Computed values

Ti2Ir3Ga2 (R-3m); r²SCAN; electronic density of states at the Fermi level N(E_F) 0.26 per eV per atom
CrRu5Si4 (P4/mmm); r²SCAN; electronic density of states at the Fermi level N(E_F) 0.29 per eV per atom